DFT results

| compound | symmetry | system | expt. | theory | remark | result |
|---|---|---|---|---|---|---|
| Ti2ReRh | Fm-3m | - | - | Ziman's formula (on r²SCAN's electron-phonon coupling, with PBEsol's spin-orbit correction) | - | phonon-limited TCR at 300 K (r2SCAN, including any SOC correction) 0.394 % per K |
| RbGeIO₆ (0001) | P312 | - | - | DFT (r2SCAN) | - | valence band maximum below the vacuum level 5.1 eV |
| Sr₂La₂O₅ | Cmce | - | - | Boltzmann equation in r²SCAN | - | relative coherence contribution to the lattice thermal conductivity at 300 K (BTE, r2SCAN) 25.06 %; ratio of largest to smallest principal lattice thermal conductivity at 300 K from the phonon Boltzmann equation at the r²SCAN level 1.22; r2SCAN BTE phonon thermal conductivity κ_ph in the direction of poorest heat conduction at 300 K 1.88 W m-1 K-1; mean phonon Γ/ω at 300 K (r2SCAN BTE) 4.73 %; orientationally averaged κ_lat at 300 K from r2SCAN 2.15 W m-1 K-1 |
| Sc₂SbS | R3̄m | spin-orbit: if heavy | - | Ziman's formula (on r²SCAN's electron-phonon coupling, with PBEsol's spin-orbit correction) | - | temperature coefficient of the phonon-limited resistivity at 300 K 0.371 % per K |
| Y₅Se₇ | C2/m | gap: HSE06, wavelength: 193, period: 40, width: 12, height: 150 | - | Meep, on r²SCAN+rVV10 | - | WGP extinction ratio at 193 nm 36.7 dB; WGP transmittance at 193 nm 54 % |
| Sr₂Ti₃O₈ | Cmm2 | - | - | HSEsol | - | calculated smallest direct band-gap energy E_g,dir 3.59 eV; calculated band gap including spin-orbit coupling 3.13 eV; ρ_calc 4.99 g/cc; energy relative to the most stable decomposition products 37 meV per atom |
| Er₂Ru₃Si₅ | Ibam | - | - | phonons alone in PBEsol, at 300 K | - | electron MFP at 300 K 4.1 nm |
| Ag₂CdSiSe₃S (101) | P1 | - | - | DFT (r2SCAN) | - | surface formation energy 0.3 J/m² |
| Mg4ZnTe5 | R3m | - | - | r²SCAN+rVV10 | - | ΔE_f -0.9 eV atom⁻¹ |
| Mn7(PO4)6 | P-1 | - | - | Meep, on r²SCAN+U with the gap of HSE06 | - | WGP extinction ratio at 365 nm 2.3 dB; WGP transmittance at 365 nm 85 % |
| CoPt₃Bi₈ (102̄) | P2/m | spin-paired calculation | - | r²SCAN+rVV10 | - | surface formation energy 1.0 J/m² |
| indium monotelluride | Fm3̄m | - | InTe (I4/mcm): density 6.29 g/cm³ (298 K) | DFT (PBEsol) | - | ρ_calc 6.89 g/cc; energy relative to the most stable decomposition products -25 meV per atom; D(E_F) 0.44 per eV per atom |
| Bi₂Sb₂S₃ | R3̄m | - | - | r²SCAN+rVV10 | without scattering by electrons | lattice thermal conductivity along the a axis at 300 K from the Boltzmann transport equation with r2SCAN 3.31 W m-1 K-1; b-axis κ_l at T = 300 K obtained by solving the BTE with the r²SCAN functional 3.31 W m-1 K-1; lattice contribution to the c-axis thermal conductivity at 300 K from Boltzmann transport theory at the r2SCAN level 0.51 W m-1 K-1; average lattice thermal conductivity κ_L at 300 K without isotope scattering (Boltzmann transport equation, r2SCAN) 2.39 W m-1 K-1; LTC in the direction of easiest heat flow at 300 K from the phonon Boltzmann equation at the r2SCAN level 3.31 W m-1 K-1 |
| BaTiNb₄O₁₃ | Cmcm | - | - | r²SCANh | - | ΔE_f -3.1 eV atom⁻¹ |
| CsTi₃Bi₅ | P6/mmm | - | - | DFT (r2SCAN) | - | magnetic moment 0.0 μ_B/atom |
| Fe₁₃Si₃ | Pm3̄m | - | - | DFT (r2SCAN) | - | modulus of elasticity in shear 47 GPa; Young's modulus (Y) 130 GPa |
| MnIr₆Ga₅ | Immm | - | - | DFT (r2SCAN) | - | average volume per atom 14 Å3/atom |
| KMgAs | P4/nmm | - | - | hybrid DFT (HSE06) | - | calculated smallest direct band-gap energy E_g,dir 1.95 eV; calculated band gap including spin-orbit coupling 1.83 eV; ρ_calc 2.84 g/cc; energy relative to the most stable decomposition products -119 meV per atom |
| AgCd2AlS4 | Pmn21 | - | - | r²SCAN+rVV10 | - | bulk elastic modulus 67 GPa |
| α-zirconium molybdate | - | - | - | an optimally tuned hybrid (PBE-based, with a spin-orbit correction) | - | calculated direct–fundamental bandgap difference (optimally tuned hybrid functional) 0.07 eV |
| Ni₃Fe₂(HPO₃)₄(SeO₃)₂·2H₂O | P1̄ | gap: HSE06, wavelength: 193, period: 100, width: 30, height: 150 | - | r²SCAN+U with the gap of HSE06, with independent particles | - | refractive index n of the film at 193 nm 2.04; k (film, λ = 193 nm) 0.35 |
| Ta5SeS | I4mm | - | - | vdW-DF-cx | - | magnetic moment 0.0 μ_B/atom |
| ZnAlSbTe (101̄1) | R3m | - | - | r²SCAN+rVV10 | may be polar | surface formation energy 0.8 J/m² |
| MgGa₂SnN₄ | Pc | temperature: 300 | - | derived from AMSET without the carriers' screening of phonons (r²SCAN's bands fitted to HSE06's, with spin-orbit coupling), and from the phonons' Boltzmann equation (r²SCAN+rVV10) | - | peak n-type ZT at 900 K with the lattice thermal conductivity scaled from 300 K 0.0233 |
| wurtzite BeO | P63mc | - | - | HSE06 with spin-orbit coupling, on the junction's k-mesh | - | calculated junction material's electronic gap including spin–orbit effects 9.57 eV |
| CaPt₃O₆ | Cmmm | - | - | DFT (r2SCAN) | - | lattice thermal conductivity along the a axis at 300 K from the Boltzmann transport equation with r2SCAN 42.97 W m-1 K-1; b-axis κ_l at T = 300 K obtained by solving the BTE with the r²SCAN functional 36.04 W m-1 K-1; lattice contribution to the c-axis thermal conductivity at 300 K from Boltzmann transport theory at the r2SCAN level 51.61 W m-1 K-1; phonon MFP at 50% of cumulative κ_L at 300 K from the Boltzmann transport equation with r2SCAN 168.6 nm; average lattice thermal conductivity κ_L at 300 K without isotope scattering (Boltzmann transport equation, r2SCAN) 44.17 W m-1 K-1; r2SCAN BTE 4ph share of heat-carrying phonon scattering at T = 300 K 4.7 % |
| MnCo₂In₂ | Immm | - | - | DFT (r2SCAN) | - | maximum atomic magnetic moment μ_max 3.62 μ_B; saturation magnetization 0.00 T; magnitude of the spin polarization at the Fermi level 0.00 %; E(lowest non-FM order) − E(FM) -25 meV per magnetic atom |
| SrAu₄Zn₆ (101̄1) | P6̄m2 | - | - | DFT (r2SCAN) | - | surface formation energy 0.9 J/m² |
| Sr₂GeS₄ | P2₁/m | - | - | DFT (r2SCAN) | - | magnetic moment 0.0 μ_B/atom |
| NaAgV₂O₄F₄ | P2/c | - | - | Boltzmann equation in r²SCAN | - | relative coherence contribution to the lattice thermal conductivity at 300 K (BTE, r2SCAN) 26.00 %; ratio of largest to smallest principal lattice thermal conductivity at 300 K from the phonon Boltzmann equation at the r²SCAN level 2.53; r2SCAN BTE phonon thermal conductivity κ_ph in the direction of poorest heat conduction at 300 K 0.98 W m-1 K-1; mean phonon Γ/ω at 300 K (r2SCAN BTE) 4.20 %; orientationally averaged κ_lat at 300 K from r2SCAN 1.5 W m-1 K-1 |
| CsAlS₂ | C2/c | - | - | DFT (r2SCAN) | - | ΔE_f -1.5 eV atom⁻¹ |
| RaNiS₂ | Cmcm | wavelength: 430, thickness: 400, diameter: 20, bias: 0.8, gap: HSE06, bands: semilocal, electron mobility: 26 | - | AMSET (on r²SCAN+U's bands) | with an input set by hand | hole mobility in the photodiode 1.4 cm² V⁻¹ s⁻¹ |